DFT results

| formula | symmetry | case | theory | remark | result |
|---|---|---|---|---|---|
| β-ZrF4(100) with one added ZrF4 unit | - | added Zr atom (originally bonded to 6 F) carrying 1 en (en = ethylenediamine), A = 1.54 nm² per surface cell | r2SCAN+rVV10 | - | Bader charge of the Zr atom 2.80 e; total Bader charge on the ligands 0.29 e; outward atomic displacement of Zr 0.00 Å; shortest Zr-surface bond distance, d_min 2.00 Å; CN of Zr to the surface (remaining bonds, excluding ligands) 4 |
| β-ZrF4(-111) | - | top Zr atom (originally bonded to 6 F) carrying 2 NMe2 (the surface has 2 F fewer), 1.80 nm² cell | r2SCAN+rVV10 | a state may be metastable | Bader charge of the Zr atom 2.68 e; total Bader charge on the ligands -0.93 e; outward atomic displacement of Zr 0.10 Å; shortest Zr-surface bond distance, d_min 2.00 Å; CN of Zr to the surface (remaining bonds, excluding ligands) 4 |
| ordered In0.25Al0.75P | P-43m | substitutional zirconium on the indium site (Zr_{In}), alloy with ordered site occupancies | r2SCAN | - | Bader charge of the Zr atom in charge state +1 1.90 e |
| galena (PbS) | - | substitutional zirconium on the lead site (Zr_{Pb}) | r2SCAN+rVV10 | - | Bader charge of the Zr atom in charge state +2 2.19 e |